First-principles data

When the La vacancy in LaSi<sub>2</sub>P<sub>6</sub> in Cmc2<sub>1</sub> (4a (0, 0.31, 0.98)) is calculated with r2SCAN with HSE06 band edges (remark: further charges may be stable), the unpaired electrons (charge 0) is 1 and the unpaired electrons (charge -3) is 0.00.

We ran DFT-r2SCAN on diffusion of interstitial Sb in ordered crystalline IGZO (q = +3) (remark: In r2SCAN a form with the displaced host atom further from the guest, or the host further rearranged, lies up to 0.3 eV below the lowest compact form) and found that its migration barrier (along [0 1 0]) is 1.53 eV and its upper bound on the migration barrier (within the (0 0 1) plane) is 1.65 eV.